Calculations on the band of the antisymmetric Si-O stretch of O bonded to two Si (one mode per cell) at the reacting site after the step O-H* + SiMe3(NEt2) → O-SiMe2(NEt2)* + CH4 on a-SiO2 (4.1 OH/nm²) (cell covering 1.5 square nanometres) with DFT (PBEsol) (remark: not checked against measurements; one small patch, and a learned potential made the glass; the product may have lower forms) yield a surface-normal component of the infrared intensity per cell of 250 km/mol.